Formula; Space group; System; Method; Remark; Result
monoclinic Ga2YAl2N5; #8; -; PBE0@PBE; -; computed electronic band gap 2.6 eV
trigonal MgZn2S2Se; #156; -; DFT (PBEsol); -; "computed maximum bandgap in the neighbourhood of the Fermi energy 1.728 eV; computed ε(lowest unoccupied) − ε(highest occupied) 1.728 eV"
Ti4HgPbC2; P-6m2; neutral C vacancy, 32-atom cell, from the pure elements; r2SCAN meta-GGA; -; E_form 3.4 eV
Cu2TlSe2; I4/mmm; (100) surface, 3.8 Å film; DFT (PBE); -; electronic DOS in a window of about ±0.2 eV centered on the Fermi energy 0.359 states/eV per atom
SbVSe4; P-6m2; Ti substituting for V, 1 in 4; DFT-LDA; -; "electronic DOS in a window of about ±0.4 eV centered on the Fermi energy 0.590 states/eV per atom; spin polarization ratio near the Fermi energy 1.26 %; total spin moment per cell 3.321 Bohr magnetons; maximum local spin moment 0.941 Bohr magnetons"
AgAl3; P4/mmm; Cd substituting for Al (next to 4 Ag and 8 Al), under -1% of biaxial strain in the (001) plane, 1 in 24; DFT (PBE); -; "a 2.860 angstrom; lattice constant c 8.136 angstrom; average bond length at the dopant site (12 nearest neighbors) 2.912 angstrom; volume change per atom 0.850 %"
ScTeCl; -; nanosheet, in-plane strain ε_xx = ε_yy = +1%; DFT (PBE); doubtful; electron affinity χ 3.8 eV
alpha-strontium disilicide; -; Pb-for-Si substitution, site fraction 1/16; r2SCAN meta-GGA; -; energy of substitution 0.7 eV
orthorhombic chromium(III) oxychloride; #59; nanosheet, 1L; PBEsol+U; -; valence band maximum below the vacuum level 6.7 eV
tetragonal HfVNiSi2; #119; (100) surface, 7.5 Å thin film; DFT (PBEsol); -; work function 4.3 eV
hexagonal MoSn2; #180; -; vdW-DF-cx; doubtful: it includes the strain energy of another functional's geometry; formation energy from the elements 0.2 eV/atom
monoclinic MgAg2; #12; (110) surface, 8.9 Å thin film; DFT (PBE); -; "mean nearest-neighbor separation 2.832 angstrom; separation of the film's two opposite outermost atomic planes 8.013 angstrom; shortest interatomic distance d_min 2.768 angstrom"